{"compound": "gaseous CoCp(C2H4)", "system": "name: (cyclopentadienyl)(ethylene)cobalt", "method": "ωB97X-D3(BJ)", "length of the shortest bond between central Co and ligand C [angstrom]": 2.000, "largest Co–C separation between centre and ligand [angstrom]": 2.301, "C2H4-Co-Cp angle [degrees]": 147}
{"compound": "HF-induced Si–O scission of Si(NHSiH3)(OSiH3)(OH)-OSiH3 (SiON cluster model) in water", "system": "associative pathway, 3 additional explicit waters, etchant concentration 1 mol/L", "method": "PBE0-D3(BJ)/SMD//B3LYP-D4", "remark": "this method missed its lab check; in ωB97M-V/SMD it lies below a neighboring minimum, so is no barrier from that side", "TS2 free energy referenced to the free reactants (H-transfer step, T = 25 °C) [kJ mol⁻¹]": 41.9, "Gibbs free energy of TS3 (Si-O bond cleavage) relative to the separated reactants at 25 °C [kJ mol⁻¹]": 48.0}
{"compound": "In2O3 with an amorphous structure", "system": "In atom (bonded to 5 O; 3.22 Å from the defect) at an O vacancy holding one H (charge +1; as H on metal; the missing O was bonded to 3 In; nearest metals In at 2.0 Å, In at 2.2 Å, In at 2.5 Å, In at 3.2 Å and In at 3.7 Å)", "method": "DFT (r2SCAN)", "remark": "not checked against measurements; a learned potential made the glass; without the cell's charged background, about 0.2 eV higher per unit of positive charge; with the core hole its sign may differ", "initial-state In 1s core-level binding energy shift relative to the In average in the defect-free film [eV]": 0.31, "initial-state indium 1s core-electron binding energy minus that of the same atom without the defect [eV]": 0.03}
{"compound": "monoclinic HfO2", "space_group": "P21/c", "system": "As on O's site, on the O site with 3 Hf neighbours at a mean 2.08 Å, net spin 0 μB at charge +1 and 1 μB at charge 0", "method": "HISS", "remark": "it has rearranged away from the named sites; a lower electronic state was found; one charge is never the lowest (negative U); the host also self-traps holes; such values missed their lab check", "FWHM at 0 K of the luminescence from hole capture by a centre of charge 0 [eV]": 0.47}
{"compound": "amorphous SiO2 with a surface fluorine density of 4.1 nm⁻²", "system": "C atom (in CH3; bonded to 3 H, and to Si of the surface) of reacted AlMe3 (split into C2H6Al (on F and O) and CH3 (on Si)), coverage = 0.69/nm2", "method": "HSE06 ΔSCF on r²SCAN+rVV10 geometries", "remark": "its lab check passed, but had no case like this; one small patch, and a learned potential made the glass; the surface is metastable, as it has a lower form; other products may be lower", "C 1s XPS binding energy referred to the vacuum level of the surface before adsorption and calibrated to a single measured peak [eV]": 290.54}
{"compound": "adsorbed CH3N(CH)CH2CN(CH2)CH3 on Co(0001)", "method": "optB88-vdW//rev-vdW-DF2", "remark": "the same calculation in rev-vdW-DF2 missed its lab check", "E_form (ref. CH4(g), NH3(g), H2(g)) [eV]": 6.48}
{"compound": "the reaction RhH(CO)2* → Rh(CO)2* + H* on Al/Rh-terminated RhAl(110)", "method": "harmonic transition-state theory on optB88-vdW//rev-vdW-DF2", "remark": "the same calculation in rev-vdW-DF2 missed its lab check on barriers", "log10 of the forward rate coefficient in s⁻¹ at 200 °C": 11.5, "log10 of the forward rate coefficient in s⁻¹ at 300 °C": 11.8, "log10 of the forward rate coefficient in s⁻¹ at 400 °C": 12.1, "log10 of the backward rate constant in site⁻¹ s⁻¹ at 300 °C and unit coverages": 8.7}
{"compound": "non-defect O atom near the interface of a-InGaZn4O7 with an a-Al2O3 overlayer", "system": "0.4 Å into the amorphous Al2O3 from interface 2, total charge +1, reaction: O-H → H on another O, sought towards the channel's middle", "method": "HISS", "remark": "one path at one site in one model; not checked against measurements", "E_TS − E_IS [eV]": 0.36, "energy of the transition state relative to the final state [eV]": 0.72, "energy of reaction (final minus initial state) [eV]": -0.36}
{"compound": "dissociation of adsorbed Si2H6 into adsorbed SiH3SiH2 and H on Cl-precovered Rh(111) (6.0 Cl atoms per nm²)", "system": "in-plane cell area 1.01 nm²", "method": "harmonic transition-state theory on optB88-vdW//rev-vdW-DF2", "remark": "the same calculation in rev-vdW-DF2 missed its lab check on clean surfaces' barriers; a bond is so stretched that an adsorbate may be little more than its pieces; an adsorbed state may be short-lived; the saddle has no imaginary mode on a rigid slab; the saddle is mainly another motion than the bond's breaking", "log10 of the backward rate constant in site⁻¹ s⁻¹ at 300 °C and unit coverages": -8.9}
{"compound": "IrAl", "space_group": "Pm-3m", "system": "isolated [100] wire in vacuum, 1.47 nm in diameter,, 38-atom Al19Ir19 repeat unit, axial transport at 300 K", "method": "PBEsol on rescaled r²SCAN geometries", "remark": "not checked against measurements", "ballistic conductance [G₀]": 15.4, "Sharvin conductance per unit area [×10¹⁵ S/m²]": 0.702, "ballistic conductance per unit area relative to bulk": 2.05, "σ/σ_bulk (same constant τ)": 1.68}
{"compound": "reaction of RuF5 with N2H4 to form Ru(NH2NH)F4 and HF in the gas phase", "method": "ωB97M-V//ωB97X-D3(BJ)", "remark": "this method missed its lab check on activation energies", "ΔH‡ (298 K, doublet path, vs. separated reactants) [kJ mol⁻¹]": -107.7}
{"compound": "lone Na atom on free-standing graphene with a V3 trivacancy", "system": "as adsorbed, periodic sheet model with 69 atoms", "method": "r²SCAN+rVV10", "work function of the atom-bearing side [eV]": 4.16}
{"compound": "amorphous HfSiO4", "system": "one triplet O2 molecule, at one cell's bottleneck, in a ring of 2 Hf, 6 Si and 8 O atoms, centred 1.45 Å from the nearest atom of the undisturbed glass, closest contact O to O 2.42 Å", "method": "r²SCAN on r²SCAN+rVV10 geometries", "remark": "not checked against measurements; a learned potential made the glass; bonds of the glass change; the search can miss sites where the gas takes an electron or reacts", "percolation barrier for permeation through the glass, measured from the free gas [eV]": 1.04, "E_TS − E_min for diffusion (TS: highest point of the easiest path through the glass, min: lowest-energy site) [eV]": 1.15}
{"compound": "Pca2₁ ZrO2 with 6.25% Ce on the cation sites", "system": "zero external stress, single Zr30Ce2O64 SQS cell, lowest-lying free (unconstrained) switching path found, 32-f.u. cell", "method": "DFT-PBEsol", "remark": "not checked against measurements", "activation barrier for ferroelectric switching [meV per formula unit]": 29.8}
{"compound": "NHNH(ads) → 2 NH(ads) on Mo(111)", "method": "rev-vdW-DF2", "remark": "this method missed its lab check", "energy barrier for the surface reaction from the adsorbed initial state [eV]": 0.27, "apparent activation energy relative to the gas-phase reactant [eV]": -2.76}
{"compound": "P21/c Hf0.5Zr0.5O2 with 3.12% of the cations replaced by Gd and 3.12% by Ta", "system": "no applied stress, one SQS realization with cell contents Hf15Zr15GdTaO64", "method": "hybrid DFT (HSE06)", "remark": "not checked against measurements", "mean optical dielectric constant": 4.40}
{"compound": "Si", "system": "ruthenium substitutional (Ru_Si), charge q = 0, n_def = 1×10²⁰ cm⁻³", "method": "r²SCAN + T-matrix and Boltzmann transport", "remark": "this method missed its lab check", "avg. phonon-defect scattering rate (ΔIFC only, f = 1 THz) [ns⁻¹]": 0.016, "avg. phonon-defect scattering rate (ΔIFC only, f = 1.5 THz) [ns⁻¹]": 0.083, "avg. phonon-defect scattering rate (ΔIFC only, f = 2 THz) [ns⁻¹]": 0.27, "avg. phonon-defect scattering rate (ΔIFC only, f = 3 THz) [ns⁻¹]": 2.5, "avg. phonon-defect scattering rate (ΔIFC only, f = 4 THz) [ns⁻¹]": 48, "avg. phonon-defect scattering rate (ΔIFC only, f = 6 THz) [ns⁻¹]": 59}
{"compound": "alpha-Al2O3", "system": "aluminum self-interstitial (Al_i), charge -2, spin 1/2, about C3 symmetry, nucleus: Al with 6 O at 2.00 to 2.14 Å, 2.41 Å from the atom with the most spin", "method": "r²SCAN on HSE06 geometries", "remark": "the state is in doubt", "quadrupole coupling constant C_Q(²⁷Al) [MHz]": -13.5, "N↑ − N↓ in the atom's Voronoi cell [electrons]": 0.014}
{"compound": "gas-phase ion-pair formation e⁻ + AlCl2(dmp) → AlCl2⁻ + dmp⁺ (rearranged) + e⁻", "system": "dmp: 3-dimethylaminopropyl", "method": "ωB97M-V//ωB97X-D3(BJ)", "remark": "not checked against measurements", "thermochemical reaction threshold ΔE(0 K) [eV]": 7.37}
{"compound": "anatase TiO2:Mg,H (1 Mg replacing Ti, 2 interstitial H, 16-formula-unit cell)", "system": "lowest-energy configuration found, zero stress", "method": "DFT-PBEsol", "remark": "the same calculation in r2SCAN+rVV10 missed its lab check; the rutile cell can't hold a distortion that may lower it; these methods wrongly put other TiO2 phases below rutile", "E − E_rutile [meV per formula unit]": -33.5}
{"compound": "gas-phase dissociation YCp → Y + Cp", "method": "B2GP-PLYP-D3(BJ)//ωB97X-D3(BJ)", "remark": "not checked against measurements; a ground state's spin is unsure; an atom's spin-orbit lowering may be too small", "BDE at 0 K [eV]": 4.22}
{"compound": "(21-31) boundary between twin-related grains of close-packed hexagonal Os", "method": "DFT (r2SCAN)", "shortest Os–Os interatomic distance [angstrom]": 2.39}
{"compound": "amorphous mixed oxide of indium, gallium and zinc in the atomic proportions 3:2:1", "system": "O atom (neighbours Ga at 1.89 Å (which has 4 O), In at 2.10 Å (5 O), In at 2.13 Å (4 O); 2.52 Å from the defect) at interstitial H (charge -1; as H on metal; nearest metals Zn at 1.8 Å, In at 1.9 Å, Ga at 2.9 Å, Zn at 3.1 Å and In at 3.1 Å)", "method": "DFT (r2SCAN)", "remark": "not checked against measurements; a learned potential made the glass; usually not the lowest form at this charge; without the cell's charged background, about 0.2 eV higher per unit of positive charge; with the core hole its sign may differ", "initial-state O 1s core-level binding energy shift relative to the O average in the defect-free film [eV]": -0.15, "initial-state oxygen 1s core-electron binding energy minus that of the same atom without the defect [eV]": -0.61}
{"compound": "InGaZnO4 with an amorphous structure", "system": "Ga atom (bonded to 4 O; 2.48 Å from the defect) at an O vacancy holding two H (charge +2; as one H on metal and a hydroxyl; the missing O was bonded to 1 In, 1 Ga and 1 Zn; nearest metals Zn at 1.9 Å, Ga at 2.0 Å, In at 2.5 Å, Ga at 2.7 Å and Ga at 3.1 Å)", "method": "DFT (r2SCAN)", "remark": "not checked against measurements; a learned potential made the glass; without the cell's charged background, about 0.2 eV higher per unit of positive charge; with the core hole its sign may differ", "initial-state Ga 1s core-level binding energy shift relative to the Ga average in the defect-free film [eV]": 0.68, "initial-state gallium 1s core-electron binding energy minus that of the same atom without the defect [eV]": 0.59}
{"compound": "otherwise hydrogen-terminated Si(110) surface", "system": "reaction Cl* + H* → HCl(g) (recombinative desorption) at two bonded surface atoms (Ge-Cl and Ge-H), A = 1.25 nm² per surface cell", "method": "r²SCAN+rVV10", "remark": "this method missed its lab check on barriers", "ΔE‡ [eV]": 2.04, "E_a,rev (from adsorbed products) [eV]": 0.12, "effective energy barrier including the desorption step (largest climb from any state to any later state) [eV]": 2.20}
{"compound": "[Co(C6H5O3)(H2O)4]+ in aqueous media", "system": "octahedral, quartet, ligand bound by 1 carbonyl O and 1 phenolic O; ligand, in any protonation state: maltolate", "method": "B3LYP-D4/C-PCM with no outer waters", "largest harmonic vibrational wave number ν̃ [cm⁻¹]": 3830}
{"compound": "the gas-phase dissociative electron attachment e⁻ + CrO2F2 → CrO2F⁻ + F", "method": "r²SCAN-D4//ωB97X-D3(BJ)", "remark": "not checked against measurements; the double hybrid and the other functionals disagree", "thermochemical reaction threshold ΔE(0 K) [eV]": 1.95}
{"compound": "wurtzite AlN with Ca on 16.7% of the cation sites and Ti on 16.7% of the cation sites", "system": "(0001) film at -3% biaxial strain, one quasi-random Al32Ca8Ti8N48 cell", "method": "DFT (r2SCAN)", "remark": "the same calculation in r2SCAN+rVV10 missed its lab check", "electromechanical coupling coefficient k_t² [%]": 2.3}
{"compound": "Ga-Zn-O in the amorphous phase (Ga:Zn at. ratio 5:1)", "system": "O atom (bonded to 2 Ga and 1 Zn at 1.83 to 1.99 Å) (the higher in coupling of 2 such), defect-free quenched configuration #2", "method": "LAK on r²SCAN geometries", "remark": "such values missed their lab check; a learned potential made the glass", "NQCC C_Q for ¹⁷O [MHz]": 5.19}
{"compound": "the gas-phase dissociative ionization e⁻ + GaMe2(SiCl3) → GaMe(SiCl3) + CH3⁺ + 2 e⁻", "method": "r²SCAN-D4//ωB97X-D3(BJ)", "remark": "not checked against measurements", "thermochemical reaction threshold ΔE(0 K) [eV]": 13.07}
{"compound": "solid In2(NMe2)4(Me)2", "system": "hypothetical molecular crystal built by substitution in the Ga analogue's structure, P21/c, 4 f.u. in the primitive cell, crystallographic disorder replaced by an ordered arrangement", "method": "rev-vdW-DF2", "remark": "the real compound may be bridged, and far less volatile", "D_calc [g/cm³]": 1.708, "cell edge length parallel to the unique axis [angstrom]": 15.636}
{"compound": "Cp adsorbed on Ir(111)", "method": "RPBE//rev-vdW-DF2", "remark": "the same calculation in rev-vdW-DF2 missed its lab check", "ΔE_f [CH4(g)/H2(g) reference] [eV]": 5.62}